Calculated properties

1. RhPt₅ (space group P4/mmm): HSEsol calculated Eg 0.0 eV
2. KCdSb (space group P63/mmc): PET-OMAD-S+D3(BJ) (machine-learned potential) bulk elastic modulus 24 GPa
3. NiZrTi₂ (space group P4/mmm): GGA-PBEsol wavenumber of the lowest-lying optical phonon at the Brillouin zone centre (negative if imaginary) 131.1 cm-1, ρab (phonon-limited, 300 K) 43.09 uOhm cm, ρc (phonon-limited, 300 K) 56.22 uOhm cm, total EPC strength λ 0.676, 300 K electron mean free path 2.810 nm
4. Cs2PbCl4Br2 (space group I4/mmm): HSE06 hybrid DFT (remark: without LO-TO splitting) highest Γ-point phonon frequency 251 cm-1
5. YScInGaN4 (space group Pm): GGA-PBEsol me* 0.25 m0
6. TlNa₂KBrCl₃ (space group Pm), +3% (001) biaxial strain: CAM-B3LYP calculated Eg (direct) 7.454 eV, strain energy per atom 4.683 meV/atom, mean in-plane stress (negative in compression) 0.843 GPa
7. Sc4GaAs5 (space group Imm2): PET-OMat-S (machine-learned potential) mean atomic volume 28 Å^3/atom
8. Zn₂RhTi₃ (space group P4mm): DFT-LDA average DOS within approximately ±0.2 eV of the Fermi level 0.721 states/eV per atom
9. SnZnCuRu (space group F-43m): optB88-vdW calculated Eg 0.0 eV
10. Rh4Ni (space group I4/m): PBEsol+SOC calculated Eg 0.0 eV
11. Ni₂CoMn₃ (space group P4/mmm): PET-OMat-S (machine-learned potential) maximum zone-centre vibrational frequency of the computational cell 273.7 cm-1
12. H₂ScBr₅ (space group P1): r²SCAN+D3(BJ) formation energy -1.2 eV per atom
13. Ga₃Ni₂Co (space group P4/mmm), under an applied pressure of 2 GPa: r2SCAN meta-GGA wavenumber of the lowest-lying optical phonon at the Brillouin zone centre (negative if imaginary) 111.9 cm-1
14. MoTa₅ (space group Cmmm): rVV10 average DOS within approximately ±0.2 eV of the Fermi level 1.113 states/eV per atom
15. Sr4GeS5 (space group I4): HSE06 hybrid DFT cell parameter a 9.401 Å, cell length c 5.999 Å, ρ 3.654 g/cm3, average nearest-neighbor distance 2.823 Å, shortest S–neighbor distance in the first coordination shell 2.355 Å, maximum first-shell S–neighbour separation r_max 3.048 Å
16. TaNb3B4 (space group Cm): GGA-PBEsol formation energy -0.9 eV per atom
17. ZnAgCdPt (space group P4mm): HSE06 hybrid DFT (remark: doubtful: it relaxed to a cell whose proportions differ from the given one's by over 8%) bulk elastic modulus 91 GPa
18. V4RhAu3 (space group I4/mmm): HSE06 hybrid DFT (remark: doubtful: a missing or small moment may come from starting with too little spin, or none) mean atomic volume 15 Å^3/atom
19. SnCaRb₂O₄ (space group P2/m): GGA-PBEsol calculated Eg 1.9 eV
20. IrCu2Al (space group P2/m): HSE06 hybrid DFT average DOS within approximately ±0.2 eV of the Fermi level 0.270 states/eV per atom, average vF 7.966 10⁵ m/s
21. HgCu₂GeTe₂SSe (space group Cm): GGA-PBEsol wavenumber of the lowest-lying optical phonon at the Brillouin zone centre (negative if imaginary) 30.05 cm-1
22. LaLuCu2O2S2 (space group P4mm): GGA-PBEsol εs 22
23. GaAlB2N4 (space group Amm2), -1.6% biaxial strain in the (001) plane: HSE06+BSE refractive index at 589 nm including excitonic effects 2.289
24. W₆AlTa (space group P4/mmm): mBEEF (remark: doubtful) average DOS within approximately ±0.2 eV of the Fermi level 0.707 states/eV per atom